First-principles data

| Crystal | Space group | Method | Result |
|---|---|---|---|
| O$_{9}$Si$_{2}$Sr$_{3}$Zr | #14 | r2SCAN | conduction-band density-of-states effective mass 1.4 m₀; CB effective density of states at 300 K 4.3e+19 per cm³; energy separation between the two lowest conduction bands 0.07 eV; effective mass of holes 6.3 m₀; hole density-of-states effective mass 6.7 m₀; effective density of states at the valence band edge at 300 K 4.3e+20 per cm³ |
| Cl$_{2}$H$_{2}$I$_{2}$U | #12 | r2SCAN+rVV10 | conduction-band density-of-states effective mass 11 m₀; CB effective density of states at 300 K 8.8e+20 per cm³; separation between the lowest conduction band and the next one of the same spin 0.02 eV; ΔE from CBM to opposite-spin CBM 0.73 eV; effective mass of holes 3.6 m₀; hole density-of-states effective mass 4.4 m₀ |
| F$_{6}$GdHgNa | #143 | r2SCAN | conduction-band density-of-states effective mass 0.53 m₀; CB effective density of states at 300 K 9.7e+18 per cm³; separation between the lowest conduction band and the next one of the same spin 2.17 eV; ΔE from CBM to opposite-spin CBM 0.02 eV; effective mass of holes 5.7 m₀; hole density-of-states effective mass 8.9 m₀ |
| RhS$_{3}$Sb | #62 | r2SCAN | conduction-band density-of-states effective mass 1.4 m₀; CB effective density of states at 300 K 4.2e+19 per cm³; energy separation between the two lowest conduction bands 0.00 eV; effective mass of holes 0.66 m₀; hole density-of-states effective mass 0.78 m₀; effective density of states at the valence band edge at 300 K 1.7e+19 per cm³ |
| CsCuPuSe3 | Cmcm | r2SCAN+rVV10 | conduction-band density-of-states effective mass 7.4 m₀; CB effective density of states at 300 K 5e+20 per cm³; separation between the lowest conduction band and the next one of the same spin 0.00 eV; effective mass of holes 2.5 m₀; hole density-of-states effective mass 3.9 m₀; effective density of states at the valence band edge at 300 K 1.9e+20 per cm³ |
| Sr11Cd6Sb12 | C2/m | r2SCAN+rVV10 | conduction-band density-of-states effective mass 1.0 m₀; CB effective density of states at 300 K 2.6e+19 per cm³; energy separation between the two lowest conduction bands 0.01 eV; effective mass of holes 0.30 m₀; hole density-of-states effective mass 0.47 m₀; effective density of states at the valence band edge at 300 K 8.1e+18 per cm³ |
| C$_{12}$H$_{12}$O$_{3}$ | #2 | r2SCAN+rVV10 | conduction-band density-of-states effective mass 4.1 m₀; CB effective density of states at 300 K 2.1e+20 per cm³; energy separation between the two lowest conduction bands 0.25 eV; effective mass of holes 5.6 m₀; hole density-of-states effective mass 4.8 m₀; effective density of states at the valence band edge at 300 K 2.6e+20 per cm³ |
| CrF$_{4}$Li | #14 | r2SCAN+U | conduction-band density-of-states effective mass 5.3 m₀; CB effective density of states at 300 K 3e+20 per cm³; separation between the lowest conduction band and the next one of the same spin 0.61 eV; effective mass of holes 17 m₀; hole density-of-states effective mass 23 m₀; effective density of states at the valence band edge at 300 K 2.8e+21 per cm³ |
| BaSiAs2 | I-42d | r2SCAN+rVV10 | conduction-band density-of-states effective mass 0.46 m₀; CB effective density of states at 300 K 7.8e+18 per cm³; energy separation between the two lowest conduction bands 1.10 eV; effective mass of holes 0.41 m₀; hole density-of-states effective mass 0.43 m₀; effective density of states at the valence band edge at 300 K 7e+18 per cm³ |
| K$_{3}$LaP$_{2}$S$_{8}$ | #14 | r2SCAN+rVV10 | conduction-band density-of-states effective mass 2.9 m₀; CB effective density of states at 300 K 1.2e+20 per cm³; energy separation between the two lowest conduction bands 0.00 eV; effective mass of holes 1.3 m₀; hole density-of-states effective mass 3.0 m₀; effective density of states at the valence band edge at 300 K 1.3e+20 per cm³ |
| AuLa$_{4}$NaO$_{8}$ | #65 | r2SCAN | conduction-band density-of-states effective mass 2.4 m₀; CB effective density of states at 300 K 9.2e+19 per cm³; energy separation between the two lowest conduction bands 2.00 eV; effective mass of holes 3.4 m₀; hole density-of-states effective mass 6.1 m₀; effective density of states at the valence band edge at 300 K 3.8e+20 per cm³ |
| I$_{6}$PdTc | #12 | r2SCAN+rVV10 | conduction-band density-of-states effective mass 2.9 m₀; CB effective density of states at 300 K 1.3e+20 per cm³; separation between the lowest conduction band and the next one of the same spin 0.06 eV; effective mass of holes 1.5 m₀; hole density-of-states effective mass 3.4 m₀; effective density of states at the valence band edge at 300 K 1.6e+20 per cm³ |
| TlMo2O2Cl7 | P-1 | r2SCAN+U+rVV10 | conduction-band density-of-states effective mass 15 m₀; CB effective density of states at 300 K 1.5e+21 per cm³; separation between the lowest conduction band and the next one of the same spin 0.13 eV; effective mass of holes 5.6 m₀; hole density-of-states effective mass 7.6 m₀; effective density of states at the valence band edge at 300 K 5.2e+20 per cm³ |
| Ca2V(HPO4)2(PO4)·H2O | C2/c | r2SCAN+U | conduction-band density-of-states effective mass 22 m₀; CB effective density of states at 300 K 2.6e+21 per cm³; separation between the lowest conduction band and the next one of the same spin 0.00 eV; ΔE from CBM to opposite-spin CBM 1.24 eV; effective mass of holes 15 m₀; hole density-of-states effective mass 11 m₀ |
| FeSi-type ruthenium monosilicide | - | r2SCAN | conduction-band density-of-states effective mass 19 m₀; CB effective density of states at 300 K 2e+21 per cm³; energy separation between the two lowest conduction bands 0.00 eV; effective mass of holes 2.0 m₀; hole density-of-states effective mass 6.2 m₀; effective density of states at the valence band edge at 300 K 3.8e+20 per cm³ |
| MoO$_{14}$Pr$_{2}$Te$_{4}$ | #2 | r2SCAN | conduction-band density-of-states effective mass 2.0 m₀; CB effective density of states at 300 K 7.2e+19 per cm³; energy separation between the two lowest conduction bands 0.19 eV; effective mass of holes 2.8 m₀; hole density-of-states effective mass 3.8 m₀; effective density of states at the valence band edge at 300 K 1.8e+20 per cm³ |